At the r2SCAN level, HfCoSi3 (Cmmm) shows a plasma energy of 3.74 eV, an rms electron group velocity at EF of 5.44 ×10⁵ m/s, a ρ·λ of 20.4 ×10⁻¹⁶ Ω m², a lowest plasma frequency ωp of 2.21 eV, a ħω_p (max) of 4.46 eV and a ρλ along the most favorable axis of 14.2 ×10⁻¹⁶ Ω m².

At the r2SCAN+U+rVV10 level, monoclinic MnAu2Br6 (No. 15) shows a plasma energy of 1.47 eV, an rms electron group velocity at EF of 2.12 ×10⁵ m/s, a ρ·λ of 52.5 ×10⁻¹⁶ Ω m², a lowest plasma frequency ωp of 0.34 eV, a ħω_p (max) of 2.31 eV and a ρλ along the most favorable axis of 22.0 ×10⁻¹⁶ Ω m².

According to r2SCAN, Mg3Rh3Zn (Cmmm) has a plasma energy of 4.84 eV, an rms electron group velocity at EF of 6.15 ×10⁵ m/s, a ρ·λ of 13.5 ×10⁻¹⁶ Ω m², a lowest plasma frequency ωp of 4.65 eV, a ħω_p (max) of 5.13 eV and a ρλ along the most favorable axis of 12.0 ×10⁻¹⁶ Ω m².

According to r2SCAN, FeRh2 (Cm) has a plasma energy of 4.25 eV, an rms electron group velocity at EF of 3.44 ×10⁵ m/s, a ρ·λ of 10.3 ×10⁻¹⁶ Ω m², a lowest plasma frequency ωp of 2.22 eV, a ħω_p (max) of 5.82 eV and a ρλ along the most favorable axis of 5.70 ×10⁻¹⁶ Ω m².

At the r2SCAN level, tetragonal LaPdAgSi2 (No. 119) shows a plasma energy of 5.21 eV, an rms electron group velocity at EF of 7.35 ×10⁵ m/s, a ρ·λ of 13.6 ×10⁻¹⁶ Ω m², a lowest plasma frequency ωp of 4.75 eV, a ħω_p (max) of 6.02 eV and a ρλ along the most favorable axis of 9.89 ×10⁻¹⁶ Ω m².

According to r2SCAN, hexagonal V2Cu3Sb4 (No. 194) has a plasma energy of 2.39 eV, an rms electron group velocity at EF of 3.85 ×10⁵ m/s, a ρ·λ of 38.2 ×10⁻¹⁶ Ω m², a lowest plasma frequency ωp of 2.36 eV, a ħω_p (max) of 2.45 eV and a ρλ along the most favorable axis of 32.1 ×10⁻¹⁶ Ω m².

At the r2SCAN level, hexagonal Ta4GaSiC2 (No. 187) shows a plasma energy of 4.31 eV, an rms electron group velocity at EF of 5.52 ×10⁵ m/s, a ρ·λ of 16.0 ×10⁻¹⁶ Ω m², a lowest plasma frequency ωp of 2.89 eV, a ħω_p (max) of 4.87 eV and a ρλ along the most favorable axis of 12.6 ×10⁻¹⁶ Ω m².

According to r2SCAN, tetragonal La5AlSi2 (No. 140) has a plasma energy of 1.78 eV, an rms electron group velocity at EF of 2.28 ×10⁵ m/s, a ρ·λ of 39.0 ×10⁻¹⁶ Ω m², a lowest plasma frequency ωp of 1.76 eV, a ħω_p (max) of 1.79 eV and a ρλ along the most favorable axis of 38.3 ×10⁻¹⁶ Ω m².